[transition-state theory on ωB97M-V//r²SCAN+rVV10] m-HfO₂(1̄11) with surface hydroxyls present as bridging OH (2.3 nm⁻²) and terminal OH (2.3 nm⁻²), reaction [C6H6N]* + Ru(EtCp)2 → EtCp* + [C6H6N]Ru(EtCp) (Ru(EtCp)2 = bis(ethylcyclopentadienyl)ruthenium) at a full inhibitor layer of aniline (bound by aniline + OH* → C6H6N* + H2O; 4.6 per nm²), less one molecule per cell,, surface cell area 1.31 nm², p = 10 Pa (remark: not checked against measurements; from a constrained structure, not a true saddle; the final products' energy is unknown; with estimated vibrations): log10 of the net rate per site in s⁻¹, ignoring competing reactions (150 °C) = -68.1, log10 of the net rate per site in s⁻¹, ignoring competing reactions (250 °C) = -55.4, log10 of the net rate per site in s⁻¹, ignoring competing reactions (350 °C) = -46.6